HSE06 run on Ag2K2SeTe [#99], (001) in-plane biaxial strain of +2%, no out-of-plane cell relaxation finished: theoretical energy gap = 1.2 eV
PBE0@PBE run on SnZrSr2O6 [#87], biaxially strained by +2.25% in the (001) plane finished: theoretical energy gap = 6.5 eV